DFT results

[DFT-PBEsol] A15 V3Si (Pm-3n), 3 GPa: electronic density of states near the Fermi level (within about 0.2 eV) = 1.470 states/eV per atom
[DFT-PBEsol] Ti2AlC MAX phase (P63/mmc), at 5 GPa: resistivity ρ at 300 K = 10.4 μΩ·cm; vs experimental value: Ti2AlC (P63/mmc) at ambient pressure: resistivity 22.7 μΩ cm (ceramic)
[PET-OMat-S (machine-learned potential)] cubic BAs (F-43m), at 6 GPa: average lattice thermal conductivity at room temperature = 1099 W/(m K), average lattice thermal conductivity of the isotopically pure crystal at room temperature = 1239 W/(m K); vs experimental value: BAs (zincblende, F-43m): thermal conductivity 1000 W/(m K) (single crystal, grown by CVT with NH4I)
[PET-OMAD-S (machine-learned potential)] ordered Si0.5Ge0.25Sn0.25 (Pmm2) (remark: without LO-TO splitting): highest Γ-point phonon frequency = 448 1/cm